Computed values

atomic I adlayer on Hf/N-terminated HfN(100), slab cell with a surface area of 1.03 nm²; optB88-vdW//rev-vdW-DF2 (remark: not checked against measurements; the program warned about an electronic state); average formation energy per adsorbate at a coverage of 7.8 nm⁻², relative to gas-phase I2: -2.11 eV
an adlayer of CH3O on Mo(321), 1.11 nm² cell; r2SCAN+rVV10//rev-vdW-DF2 (remark: a forced packing, past saturation); average formation energy per adsorbate at a coverage of 12.6 nm⁻², relative to gas-phase CH₄, H₂O and H₂: 0.17 eV
atomic Rh adlayer on Al/Rh-terminated RhAl(110), slab cell with a surface area of 1.01 nm²; RPBE//rev-vdW-DF2 (remark: not checked against measurements); adsorbate formation energy averaged over the layer, 1.0 nm⁻², taking Rh(s) as the zero of energy for Rh: 0.76 eV; adsorbate formation energy averaged over the layer, 15.8 nm⁻², taking Rh(s) as the zero of energy for Rh: 0.16 eV
layer of atomic fluorine adsorbed on silicon-terminated C49-TiSi₂(021) (cell axes ordered a < c < b), slab cell with a surface area of 1.36 nm²; r2SCAN+rVV10//rev-vdW-DF2 (remark: not checked against measurements); average formation energy per adsorbate at a coverage of 0.7 nm⁻², relative to gas-phase F₂: -4.28 eV; average formation energy per adsorbate at a coverage of 2.2 nm⁻², relative to gas-phase F₂: -4.25 eV; average formation energy per adsorbate at a coverage of 3.7 nm⁻², relative to gas-phase F₂: -4.23 eV
CHC adlayer on the Si-terminated IrSi(011) surface (axes b < a < c), slab cell with a surface area of 1.57 nm²; r2SCAN+rVV10//rev-vdW-DF2 (remark: not checked against measurements; the surface itself rearranges; a forced packing, past saturation); average formation energy per adsorbate at a coverage of 12.7 nm⁻², relative to gas-phase CH₄ and H₂: 4.57 eV
layer of C adatoms on ScSi(010) with Sc/Si termination (c < a < b setting), slab cell with a surface area of 1.16 nm²; optB88-vdW//rev-vdW-DF2 (remark: not checked against measurements; the surface itself rearranges); average formation energy per adsorbate at a coverage of 12.0 nm⁻², relative to gas-phase CH₄ and H₂: 1.98 eV
an adlayer of N(CH3)2 on Si-terminated PtSi(011) (axes b < a < c), 1.58 nm² cell; r2SCAN+rVV10//rev-vdW-DF2 (remark: not checked against measurements); average formation energy per adsorbate at a coverage of 0.6 nm⁻², relative to gas-phase CH₄, NH₃ and H₂: 0.50 eV; average formation energy per adsorbate at a coverage of 1.9 nm⁻², relative to gas-phase CH₄, NH₃ and H₂: 0.50 eV; average formation energy per adsorbate at a coverage of 2.5 nm⁻², relative to gas-phase CH₄, NH₃ and H₂: 0.51 eV; average formation energy per adsorbate at a coverage of 3.2 nm⁻², relative to gas-phase CH₄, NH₃ and H₂: 0.52 eV; average formation energy per adsorbate at a coverage of 3.8 nm⁻², relative to gas-phase CH₄, NH₃ and H₂: 0.54 eV; average formation energy per adsorbate at a coverage of 4.4 nm⁻², relative to gas-phase CH₄, NH₃ and H₂: 0.58 eV
adlayer of NiCp on Ni-terminated δ-Ni2Si(100) (axes b < a < c), slab cell with a surface area of 1.05 nm²; rev-vdW-DF2 (remark: not checked against measurements; lies above a mixture of thinner and denser layers in rev-vdW-DF2); E_f per adsorbate at 2.9 nm⁻² (average, referenced to Ni(s), CH₄(g) and H₂(g)): 4.78 eV